Simulation summary

[r2SCAN+rVV10] Ta(110) with 0.8 F/nm² on the terrace, etch step *TaOF + *F → TaOF2(g) (the Ta is an adatom, and takes F from the terrace), 1.23 nm² supercell: Ta-F distance at the transition state (a bond that the reaction forms) = 2.37 Å, Ta-F distance at the transition state (a bond that the reaction breaks, shortest of 3) = 2.21 Å, Ta-F distance at the transition state (a bond that the reaction breaks, longest of 3) = 4.63 Å, lower bound on the transition state's imaginary frequency = 98 cm-1